Within r2SCAN+rVV10, a single Na adatom on Rh(110) (remark: this method missed its lab check on barriers; the slab's magnetism may be an artefact) is found to have an Ea for hopping along the fast-diffusion direction of 0.087 eV and an Ed (hopping, second easiest direction) of 0.424 eV. W adatom on graphene, biaxial tensile strain ε = 3%, single-adatom limit was studied in r2SCAN+rVV10 (remark: functionals disagree on its spin), where its dTS(ad–C), shortest, lowest-barrier hop equals 2.29 angstrom, its height above the topmost atom of the clean surface at the saddle point of the lowest-barrier hop equals 2.31 angstrom, its q_Bader at the saddle point of the easiest hop equals 0.40 e and its abs(μ_spin) on the adatom (Hirshfeld, easiest-hop saddle) equals 4.98 μ_B. the reaction Ru(dmbd)(CO)3* → Ru(CH3C(CH)C(CH2)CH3)(CO)3* + H* on Ru(0001) precovered with 7.5 NH per nm² (1.59 nm² cell, dmbd: 2,3-dimethylbutadiene) was studied in optB88-vdW//rev-vdW-DF2 (remark: the same calculation in rev-vdW-DF2 missed its lab check on clean surfaces' barriers; the layer has a lower arrangement that the search missed), where its transition-state energy relative to the gas-phase reactant equals -1.70 eV. A hydroxyl's O at interstitial H (charge +1) in amorphous 2:1:3 indium-gallium-zinc oxide was studied in HSE06 on r2SCAN geometries (remark: such values missed their lab check; a learned potential made the glass; some sites include a lasting rearrangement of the glass), where its mean absolute ¹⁷O NQCC (C_Q) of 29 oxygen sites equals 5.16 MHz, its min abs(C_Q) of ¹⁷O over 29 sites equals 2.97 MHz, its largest absolute ¹⁷O NQCC (C_Q) of 29 oxygen sites equals 6.82 MHz, its 1σ variation over 29 sites in the unsigned ¹⁷O NMR quadrupolar coupling C_Q equals 0.97 MHz, its mean magnitude of the ¹⁷O quadrupolar coupling constant C_Q over the 8 sites coordinated by 2 In and 1 Zn equals 5.09 MHz and its magnitude of the ¹⁷O quadrupole coupling constant C_Q (e²qQ/h), mean of 3 sites bonded to 3 In equals 5.50 MHz. Within DFT-r2SCAN, an interstitial vanadium atom in zincblende Si0.5Ge0.5 (F-43m) (ordered alloy, lowest-energy configuration along the migration path) (remark: not checked against measurements) is found to have a defect relaxation volume for q = 0 of 3.9 Å³. The N_O–Ag_Zn center in ZnO (charge +1, spin 1/2, about Cs symmetry, nucleus: Zn with 4 O at 1.92 to 2.10 Å, 2.83 Å from the atom with the most spin, mean of 2 alike) was studied in r2SCAN on HSE06 geometries (remark: this charge is never the stable one; the ground state is unsure), where its CQ(⁶⁷Zn) equals 37.1 MHz and its net unpaired spin inside the atomic Voronoi polyhedron equals 0.015 electrons. A C atom (bonded to H and 2 C, and to 3 Ta of the surface; one of 2 alike) of intact adsorbed HfCp(NMe2)3 on bare Ta(110) (coverage 0.81 per nm²) was studied in PBEsol ΔSCF on r2SCAN+rVV10 geometries (remark: not checked against measurements; partly dissociated, with a bond stretched by over 18%), where its core-level C 1s binding-energy shift (relative to C bonded to H, 2 C and Hf in gaseous HfCp(NMe2)3, after adding the adsorbate-free surface's work function) equals -0.23 eV. Random substitution of copper by antimony in Cu (Fm-3m) (12.0 defects per 100 lattice sites) was studied in DFT-PBEsol (remark: the lattice partly rebuilt itself on relaxing; a cell changed shape, which a film might not allow), where its typical nearest-neighbor distance d(Sb–Sb) equals 3.10 angstrom, its typical distance d(Sb–Cu) to the closest Cu atom equals 2.57 angstrom and its typical nearest-neighbor distance d(Cu–Cu) equals 2.48 angstrom.